DFT results

With optPBE-vdW, we obtain for MgTiCu4 (space group F-43m) a ΔH$_{f}$ of -0.1 eV per atom.